Calculated properties

crystal & space group & method & remark & energy of mixing from UV2O6 and UMo2O6 in the C2/m structure [meV/atom] \\
\hline
UVMoO6 & Cm & PBEsol & doubtful: the cell and its end members may not have kept one structure & 67.11 \\